Calculated properties

Calculations on ordered Hf0.8Zr0.2N [#139] with LAK yield a mean density of states in a window of roughly ±0.4 eV centred on EF of 0.291 states/eV per atom. With LDA, we obtain for an isolated sheet of FeMn2O6 [#64] (1L nanosheet) (remark: not the ground state) a work function φ of 7.5 eV. With PBEsol, we obtain for a Sn2Mn(101) slab [#140] (4.1 Å slab) a γ_surf of 1.0 J/m2. Calculations on an ordered MgS0.6Se0.4(010) slab [#8] (4.1 Å slab) with HSE06 yield an ionization potential of 7.3 eV. With PBE, we obtain for a NbTa2HfO8(010) slab [#44] (3.5 Å slab) a work function φ of 5.1 eV. Calculations on a CoSr2H6(111) slab [#225] (8.6 Å slab) with SevenNet-l3i5 (machine-learned potential) yield a γ_surf of 0.4 J/m2. With PBE, we obtain for an alpha-Ge(111) slab (H-passivated thin film, t = 9.8 Å) a calculated electronic band gap of 0.6 eV. Calculations on the neutral V(N) defect (next to 1 In, 3 Sc and 2 Y) in InSc2YN4 [#119] (32-atom cell, chemical potentials of the pure elements) with PBEsol (remark: doubtful: it includes the strain energy of another functional's geometry) yield an E_form of 3.0 eV. With PBEsol, we obtain for a GaInO3(0001) slab [#148] (19.1 Å slab) a calculated direct band gap of 1.514 eV. Measurements on bulk GaInO3 (β-Ga2O3 type, C2/m) find a band gap of 3.3 eV (approximate). With PBE+D3(BJ), we obtain for Ge substituting for Ga (site 1 of 2) in ε-GaTe [P-6m2] (1 in 16) a lattice parameter along the a axis of 4.092 Å, a unit-cell edge length c of 16.49 Å, an avg. dopant–NN distance (4 neighbors) of 2.688 Å and a relative change in mean atomic volume of 0.317 %. With BLYP, we obtain for AlMg4Sb [#166] (remark: doubtful) a mean density of states in a window of roughly ±0.4 eV centred on EF of 0.195 states/eV per atom. With PBE, we obtain for Na2S [#225] a calculated electronic band gap of 2.7 eV.